DFT results

Task: estimate the r2SCAN result for YLu<sub>3</sub>S<sub>8</sub> in No. 1.
Answer: harmonic average of the effective mass of holes over crystal directions 0.855 m_e, G<sub>H</sub> 36.43 GPa, Young's modulus (Voigt–Reuss–Hill average) 94.80 GPa, ν<sub>VRH</sub> 0.301 and v<sub>L</sub> (polycrystal) 4.829 km s⁻¹